According to r²SCAN+rVV10, hexagonal Pd2Si3 (space group P6_3/mmc) (uniaxial strain ∥ [0001]: -1.2%) has a volume of 15.6 Å³/atom.
According to DFT-PBEsol, Ga4As2BiP (space group I-4) has a transverse speed of sound in a polycrystal of 2.543 km/s and an elastic Debye temperature of 291.7 K.
According to DFT-HSE06, HfO2 (space group Pca21) (-0.5% uniaxial strain along [100]) has a calculated band gap of 6.08 eV. Measurements on unstrained HfO2 (phase not stated) find a band gap of 5.8 eV.
According to WC, BaSbAs (space group P3m1) has a density of states within about 0.2 eV of the Fermi level of 0.194 states/eV per atom.